Calculated properties

crystal & system & theory & remark & quadrupole coupling C_Q of ¹⁷O [MHz] & field-gradient asymmetry η \\
\hline
amorphous InGaZnO4 of low density (5.24 g/cm³) & O atom (bonded to 2 In, 1 Ga and 1 Zn at 1.82 to 2.53 Å), defect-free, quenched sample 8 & r2SCAN & such values missed their lab check; a learned potential made the glass & -2.02 & 0.88 \\